First-principles data

optB88-vdW//rev-vdW-DF2 gives the dissociation of adsorbed CH3CH2OH to adsorbed CH2CH2OH and H on Ru(0001) with 2.5 preadsorbed acetylacetonate ligands per nm² (1.59 nm² cell, acac: acetylacetonate) (remark: not checked against measurements) a reaction energy (each species adsorbed separately) of 0.23 eV.

HSE06-D3(BJ)//r2SCAN+rVV10 gives the reaction Y* + 3 HCl(g) + PEt3(g) → Y vacancy holding 3 H + YCl3(PEt3)(g) at a top Y atom (originally bonded to 5 O) on bare bixbyite Y2O3(111) (1.94 nm² cell) (remark: not checked against measurements) an overall reaction energy per atom removed of -1.85 eV.

RPBE//rev-vdW-DF2 gives the reaction Al(CH3)2Cl* → Al(CH3)Cl* + CH3* on Al/Sc-terminated Al3Sc(111) precovered with 2.5 Me-amd per nm² (2.03 nm² cell, Me-amd: N,N'-dimethylacetamidinate) (remark: the layer rearranges into a higher form than its reference, and a lower one may exist) an energy of the transition state relative to the gas-phase reactant of 1.75 eV.

LC-ωPBE-D3(BJ)/SMD//B3LYP-D4 predicts that the aqueous cleavage of the Si-N bond of Si(OPO(OH)2)(OH)2-NHSiH3 (a cluster model of nitride in phosphoric acid) by H3PO4 with H3O⁺ (associative mechanism, not the lowest pathway located, 3 additional explicit waters, preformed etchant complex at 1 mol/L) (remark: this method missed its lab check; ωB97M-V's Si-N barriers are far below those from measured etch rates) has a Gibbs energy barrier at 25 °C (largest rise from the reactants or any minimum reached first) of 31.9 kJ/mol.

DD-RSH-CAM gives a Sc substitutional on Bi in monoclinic BiSbTe3 (P2/m) (ordered phase of the alloy) (remark: this method missed its lab check) an only stable charge of 0.00 e.

PBEsol ΔSCF on r2SCAN geometries predicts that an Al atom (bonded to 3 O at 1.79 to 1.91 Å and 2 Mo at 2.66 to 2.97 Å; 2.3 Å into the amorphous Al2O3 from the electrode's outer plane) in a stack of amorphous Al2O3 film between (110)-oriented molybdenum electrodes (remark: atoms' shifts narrowly missed their lab check; one small model of the interface; the stack has a lower, rebuilt form; the shift's zero is unsure by a few tenths of an eV; the frozen core made Al's shifts 12% off in test molecules) has a core-level Al 2p binding-energy shift (relative to the mean line 3 to 5.5 Å from the metal in the amorphous Al2O3) of -1.49 eV, an initial-state part of the Al 2p shift (relative to the mean line 3 to 5.5 Å from the metal in the amorphous Al2O3) of -0.38 eV and a final-state (screening) part of the Al 2p shift (relative to the mean line 3 to 5.5 Å from the metal in the amorphous Al2O3) of -1.11 eV.

r2SCAN predicts that the vacancy-Ba pair (V(O)–Ba(Hf)) in monoclinic HfO2 (P2_1/c) (O site with 3 Hf ligands, mean bond length 2.08 Å, net spin moment 1 μB when the charge is -1 and 0 μB when it is -2) (remark: such barriers missed their lab check, and real ones can be far lower) has a classical capture barrier from the configuration-coordinate curves (electron capture at charge -1) of 0.13 eV and a Marcus capture barrier (electron capture at charge -1) of 0.13 eV.

r2SCAN predicts that an O atom (bonded to 3 In and 1 Ga at 1.84 to 2.53 Å) in amorphous In-Ga oxide (In:Ga = 1:2) (defect-free, quenched sample 4) (remark: such values missed their lab check; a learned potential made the glass) has a quadrupole coupling C_Q of ¹⁷O of -1.60 MHz and a field-gradient asymmetry η of 0.79.